Calculated properties

[HSE06 ΔSCF on r2SCAN+rVV10 geometries] α-cristobalite SiO2(101) with 4.9 single silanols per nm², C atom (in C8H22HfN3; bonded to 2 H, N and C; one of 4 alike) of the adsorbed product of the step O-Hf(NEt2)3* + NH3 → O-Hf(NH2)(NEt2)2* + HNEt2 (earlier: Hf(NEt2)4 binds at O-H and loses NEt2 as HNEt2), coverage 0.61 per nm² (remark: its lab check passed, but had no case like this; the product may have lower forms): C 1s binding energy (referenced to the vacuum level of the adsorbate-free surface, calibrated to one measured line) = 290.78 eV
[r2SCAN ΔSCF on r2SCAN+rVV10 geometries] clean monoclinic HfO2(-111) slab, C atom (bonded to O and 2 C, and to O of the surface) of intact adsorbed acetylacetone (enol), adsorbed at an areal density of 0.76/nm² (remark: its lab check passed, but had no case like this; at best metastable, as a reacted form is lower): C 1s binding energy (referenced to the vacuum level of the adsorbate-free surface, calibrated to one measured line) = 293.43 eV
[RPBE ΔSCF on r2SCAN+rVV10 geometries] bare Ru(0001), C atom (bonded to H, 2 C and Hf; one of 5 alike) of intact adsorbed HfCp(NMe2)3, coverage 0.99 per nm² (remark: its lab check passed, but had no case like this; the hole is probably overscreened in this small cell; a charge-transfer final state, so the main line may lie higher): C 1s binding energy (referenced to the Fermi level, calibrated to one measured line) = 285.13 eV
[r2SCAN ΔSCF on r2SCAN+rVV10 geometries] 0.5 ML O(3-fold hollow)/Mo(110)-(2×1), C atom (bonded to 3 F and C) of intact adsorbed CF3COOH, adsorbed at an areal density of 0.89/nm² (remark: its lab check passed, but had no case like this; at best metastable, as a reacted form is lower): C 1s binding energy (referenced to the Fermi level, calibrated to one measured line) = 292.36 eV